DFT results

rev-vdW-DF2//r2SCAN+rVV10 predicts that the reaction Hf* + 4 F* + 4 SiBr4(g) → Hf vacancy + HfBr4(g) + 4 SiFBr3(g) at a top Hf atom (originally bonded to already come out onto the surface, 6.3 Å from its site, and has 6 F) on fluorinated m-HfO2(-111) with 18.3 F/nm² (in a rebuilt form of the surface, 1.31 nm² cell) (remark: r2SCAN+rVV10 missed its lab check on which materials etch; the surface has many rebuilt forms, and lower ones may exist; the surface is metastable, as it has a lower form) has an overall ΔE per removed atom of 1.20 eV.

r2SCAN+rVV10 gives the reaction Zr* + 4 F* + 4 C2H6(g) → Zr vacancy + Zr(C2H5)4(g) + 4 HF(g) at a top Zr atom (originally bonded to 6 F) on ZrF4(100) in the β phase (1.54 nm² cell) (remark: this method missed its lab check on which materials etch) an overall ΔE per removed atom of 13.74 eV.

HSE06-D3(BJ)//r2SCAN+rVV10 predicts that the reaction Sc* + 3 F* + 3 Hacac(g) → Sc vacancy + Sc(acac)3(g) + 3 HF(g) at a top Sc atom (originally bonded to 6 F) on ScF3(100) (6-fold coordinated site) (1.62 nm² cell) (remark: r2SCAN+rVV10 missed its lab check on which materials etch; includes a rearrangement of the surface; the vacancy's form may be peculiar to r2SCAN+rVV10) has an overall ΔE per removed atom of 3.74 eV.

HSE06-D3(BJ)//r2SCAN+rVV10 gives the reaction Al* + 3 F* + 3 SiBr4(g) → Al vacancy + AlBr3(g) + 3 SiFBr3(g) at a top Al atom (originally bonded to 5 F) on amorphous AlF3 (a-AlF3) (1.39 nm² cell) (remark: r2SCAN+rVV10 missed its lab check on which materials etch; one site of one small amorphous model) an overall ΔE per removed atom of 3.11 eV.

ωB97M-V//r2SCAN+rVV10 predicts that the reaction Ga* + 3 CH3OH(g) → Ga vacancy holding 3 H + Ga(OCH3)3(g) at a top Ga atom (originally bonded to 3 O) on clean β-Ga2O3(010) surface (1.37 nm² cell) (remark: r2SCAN+rVV10 missed its lab check on which materials etch; the surface is metastable, as it has a lower form) has an overall ΔE per removed atom of -1.90 eV.

r2SCAN+rVV10 gives the reaction Mg* + 2 Cl* + 2 HNMe2(g) → Mg vacancy + Mg(NMe2)2(g) + 2 HCl(g) at a top Mg atom (originally bonded to 5 Cl) on MgCl2 surface with (10-14) orientation (1.56 nm² cell) (remark: this method missed its lab check on which materials etch) an overall ΔE per removed atom of 6.72 eV.

rev-vdW-DF2//r2SCAN+rVV10 predicts that the reaction Zr* + 4 F* + 3 CH4(g) → Zr vacancy + ZrF(CH3)3(g) + 3 HF(g) at a top Zr atom (originally bonded to 6 F) on ZrF4(-111) in the β phase (1.80 nm² cell) (remark: r2SCAN+rVV10 missed its lab check on which materials etch) has an overall ΔE per removed atom of 9.31 eV.

HSE06-D3(BJ)//r2SCAN+rVV10 predicts that the reaction Sn* + 4 F* + H2(g) → Sn vacancy + SnHF3(g) + HF(g) at a top Sn atom (originally bonded to 6 F) on SnF4(001) (1.65 nm² cell) (remark: r2SCAN+rVV10 missed its lab check on which materials etch) has an overall ΔE per removed atom of 3.98 eV.

HSE06-D3(BJ)//r2SCAN+rVV10 gives the reaction Al* + 3 F* + pyridine(g) → Al vacancy + AlF3(py)(g) (py = pyridine) at a top Al atom (originally bonded to 3 O and 3 F) on fluorinated α-Al2O3 (0001) surface with an F coverage of 15.3 nm⁻² (1.37 nm² cell) (remark: not checked against measurements) an overall ΔE per removed atom of 2.67 eV.

rev-vdW-DF2//r2SCAN+rVV10 predicts that the reaction Hf* + 4 F* + Hacac(g) → HfF3(acac)(g) + HF(g) at the added Hf atom (originally bonded to 6 F) on HfF4(100) with a single HfF4 unit added (1.52 nm² cell) (remark: r2SCAN+rVV10 missed its lab check on which materials etch) has an overall ΔE per removed atom of 1.21 eV.

RPBE//r2SCAN+rVV10 gives the etch reaction CoCl2(s) + pyridine(g) → CoCl2(py)(g) (py = pyridine) of bulk CoCl2 (R-3m) (remark: only r2SCAN+rVV10 has a lab check's verdict) an overall ΔE per removed atom of -0.21 eV.

rev-vdW-DF2//r2SCAN+rVV10 predicts that the etch reaction InF3(s) + 3 CH3OH(g) → In(OCH3)3(g) + 3 HF(g) of bulk crystalline InF3 (R-3c) (remark: only r2SCAN+rVV10 has a lab check's verdict) has an overall ΔE per removed atom of 3.87 eV.

rev-vdW-DF2//r2SCAN+rVV10 gives the reaction Zn* + 2 F* + Hacnac(g) → Zn vacancy + ZnF(acnac)(g) + HF(g) (acnac = 4-iminopent-2-en-2-olate) at a top Zn atom (originally bonded to 4 F and 1 O) on surface-fluorinated wurtzite ZnO(10-10), θ(F) = 11.9 nm⁻² (1.34 nm² cell) (remark: r2SCAN+rVV10 missed its lab check on which materials etch; the surface is metastable, as it has a lower form) an overall ΔE per removed atom of 1.76 eV.

RPBE//r2SCAN+rVV10 gives the etch reaction NiO(s) + 2 Hacac(g) → Ni(acac)2(g) + H2O(g) of bulk crystalline NiO (Fm-3m) (remark: only r2SCAN+rVV10 has a lab check's verdict; another spin state is close in energy) an overall ΔE per removed atom of -0.69 eV.

RPBE//r2SCAN+rVV10 gives the etch reaction NiCl2(s) + NH3(g) → NiCl(NH2)(g) + HCl(g) of bulk crystalline NiCl2 (R-3m) (remark: only r2SCAN+rVV10 has a lab check's verdict) an overall ΔE per removed atom of 1.80 eV.

ωB97M-V//r2SCAN+rVV10 predicts that the reaction La* + 3 F* + HI(g) → La vacancy + LaF2I(g) + HF(g) at a top La atom (originally bonded to 9 F) on LaF3(0001) (1.33 nm² cell) (remark: r2SCAN+rVV10 missed its lab check on which materials etch) has an overall ΔE per removed atom of 6.47 eV.

r2SCAN+rVV10 predicts that the reaction Ga* + 3 F* + 2 HI(g) → Ga vacancy + GaFI2(g) + 2 HF(g) at a top Ga atom (originally bonded to 5 F) on fivefold site on the (01-12) surface of GaF3 (2.01 nm² cell) (remark: this method missed its lab check on which materials etch) has an overall ΔE per removed atom of 3.55 eV.

HSE06-D3(BJ)//r2SCAN+rVV10 predicts that the reaction Cu* + 2 Cl* + CO(g) → Cu vacancy + CuCl2(CO)(g) at a top Cu atom (originally bonded to 4 Cl) on CuCl2 surface with (001) orientation (1.67 nm² cell) (remark: not checked against measurements; a lower magnetic state may exist; its electronic state is in doubt) has an overall ΔE per removed atom of 3.10 eV.

rev-vdW-DF2//r2SCAN+rVV10 predicts that the reaction Hf* + 4 F* + Zn(C2H5)2(g) → Hf vacancy + HfF3(C2H5)(g) + ZnF(C2H5)(g) at a top Hf atom (originally bonded to already come out onto the surface, 6.3 Å from its site, and has 6 F) on fluorinated monoclinic HfO2(-111), with 18.3 F per nm² (in a rebuilt form of the surface, 1.31 nm² cell) (remark: r2SCAN+rVV10 missed its lab check on which materials etch; the surface has many rebuilt forms, and lower ones may exist; the surface is metastable, as it has a lower form) has an overall ΔE per removed atom of 3.25 eV.

ωB97M-V//r2SCAN+rVV10 gives the reaction Ti* + 4 CH3COOH(g) → Ti vacancy holding 4 H + Ti(CH3COO)4(g) at a top Ti atom (originally bonded to 5 O) on bare r-TiO2(110) (r = rutile) (1.15 nm² cell) (remark: r2SCAN+rVV10 missed its lab check on which materials etch; sensitive to the slab's thickness) an overall ΔE per removed atom of -1.32 eV.

r2SCAN+rVV10 predicts that the reaction Sn* + 4 F* + CH3OH(g) → Sn vacancy + SnF3(OCH3)(g) + HF(g) at a top Sn atom (originally bonded to 5 O and 1 F) on rutile SnO2(110) fluorinated to a coverage of 9.3 F atoms/nm² (1.29 nm² cell) (remark: this method missed its lab check on which materials etch; sensitive to the slab's thickness) has an overall ΔE per removed atom of 6.18 eV.

HSE06-D3(BJ)//r2SCAN+rVV10 gives the reaction Mn* + 2 Cl* + CO(g) → Mn vacancy + MnCl2(CO)(g) at a top Mn atom (originally bonded to 5 Cl) on MnCl2 surface with (10-14) orientation (1.58 nm² cell) (remark: not checked against measurements) an overall ΔE per removed atom of 2.67 eV.

HSE06-D3(BJ)//r2SCAN+rVV10 predicts that the reaction Mg* + 2 F* + 2 Hacac(g) → Mg vacancy + Mg(acac)2(g) + 2 HF(g) at a top Mg atom (originally bonded to 5 F) on MgF2 surface with (110) orientation (1.58 nm² cell) (remark: r2SCAN+rVV10 missed its lab check on which materials etch) has an overall ΔE per removed atom of 4.32 eV.

ωB97M-V//r2SCAN+rVV10 predicts that the reaction Y* + 3 F* + 2 Hacac(g) → Y vacancy + YF(acac)2(g) + 2 HF(g) at a top Y atom (originally bonded to 3 O and 3 F) on fluorinated (111) surface of cubic bixbyite Y2O3, 3.1 F atoms/nm² (1.94 nm² cell) (remark: r2SCAN+rVV10 missed its lab check on which materials etch) has an overall ΔE per removed atom of 7.65 eV.

RPBE//r2SCAN+rVV10 predicts that the reaction Hf* + 4 F* + CH4(g) → Hf vacancy + HfF3(CH3)(g) + HF(g) at a top Hf atom (originally bonded to 6 F) on amorphous HfOF2 (1.39 nm² cell) (remark: r2SCAN+rVV10 missed its lab check on which materials etch; one site of one small amorphous model) has an overall ΔE per removed atom of 2.96 eV.

HSE06-D3(BJ)//r2SCAN+rVV10 gives the reaction Zr* + 4 F* + HNMe2(g) → Zr vacancy + ZrF3(NMe2)(g) + HF(g) at a top Zr atom (originally bonded to already come out onto the surface, 6.4 Å from its site, and has 6 F) on fluorinated m-ZrO2(-111) with 18.0 F/nm² (in a rebuilt form of the surface, 1.33 nm² cell) (remark: r2SCAN+rVV10 missed its lab check on which materials etch; the surface has many rebuilt forms, and lower ones may exist; the surface is metastable, as it has a lower form) an overall ΔE per removed atom of 3.52 eV.

r2SCAN+rVV10 predicts that the reaction Co* + 2 HCl(g) + PMe3(g) → CoCl2(PMe3)(g) + H2(g) at the added Co atom (originally bonded to 3 Co) on Co(0001) with an adatom (1.31 nm² cell) (remark: not checked against measurements; another spin state is close in energy) has an overall ΔE per removed atom of -1.50 eV.

RPBE//r2SCAN+rVV10 predicts that the reaction Ca* + 2 F* + 2 SiCl4(g) → Ca vacancy + CaCl2(g) + 2 SiFCl3(g) at a top Ca atom (originally bonded to 7 F) on CaF2 surface with (111) orientation (1.52 nm² cell) (remark: r2SCAN+rVV10 missed its lab check on which materials etch) has an overall ΔE per removed atom of 3.49 eV.